Calculated properties

* W2Mo2S7Se (space group Cm), antimony-for-sulfur substitution (Sb_S) (site 4 of 7), 1 in every 14 substituted: DFT (PBE) (remark: doubtful: it includes the strain energy of another functional's geometry) substitution energy 2.74 eV
* YSeH (space group P-6m2), hafnium-for-yttrium substitution (Hf_Y), at a (0001) biaxial strain of +0.5% (ordered structure's axes), site fraction 1/8: TPSS (remark: doubtful: it includes the strain energy of another functional's geometry) substitution energy 2.80 eV
* tetragonal gamma-lithium aluminum oxide, zinc-for-lithium substitution (Zn_Li), 1 in every 8 substituted: PET-OMat-S+D3(BJ) (machine-learned potential) substitution energy 3.79 eV
* InAlAsSb (space group P3m1), germanium-for-indium substitution (Ge_In), 1 in every 9 substituted: DFT (PBEsol) (remark: doubtful) substitution energy 0.91 eV
* LiOH (lithium hydroxide) (space group P4/nmm), lead-for-lithium substitution (Pb_Li), -1% (001) epitaxial strain, dopant fraction 1/8: DFT (PBE) (remark: doubtful: it includes the strain energy of another functional's geometry) substitution energy 6.66 eV
* ReO3 (rhenium trioxide) (space group P6322), niobium-for-rhenium substitution (Nb_Re), +1.5% (0001) epitaxial strain, dopant fraction 1/6: DFT (PBEsol) substitution energy -2.98 eV
* SiC (space group R3m), Al substituting for Si, under -1% of biaxial strain in the (111) plane, 1 in 16: DFT (PBE) (remark: doubtful) substitution energy 1.64 eV
* half-Heusler MgCuBi, germanium-for-bismuth substitution (Ge_Bi), 1 in every 8 substituted: PET-OMat-S (machine-learned potential) substitution energy -0.04 eV
* SiGe5N8 (space group Cc), sulfur-for-nitrogen substitution (S_N) (site 6 of 8), 1 in every 16 substituted: DFT (PBEsol) substitution energy 2.37 eV
* Hf2Se3Te (space group P3m1), S substituting for Se (site 1 of 3), 1 in 12: rev-vdW-DF2 substitution energy -0.46 eV
* WSSe (space group P3m1), Cl substituting for Se (site 2 of 4), 1 in 12: PBE+D3(BJ) substitution energy 0.84 eV
* SnSSe (space group P1), gallium-for-tin substitution (Ga_Sn) (next to 5 S and 1 Se), 1 in every 8 substituted: DFT (LDA) (remark: doubtful: it includes the strain energy of another functional's geometry) substitution energy 0.39 eV